Computed values

YScAg2S4 (Cmm2, #35) by DFT-PBEsol => formation energy -1.32 eV/atom
Ca2PtZn (Amm2) by DFT-HSE06 => formation energy -0.66 eV/atom
HfSn2Se6 (R-3, #148) by HSE06+D3(BJ) => formation energy -0.74 eV/atom
Mg2HgPb (Fm-3m, #225) by BLYP => formation energy -0.12 eV/atom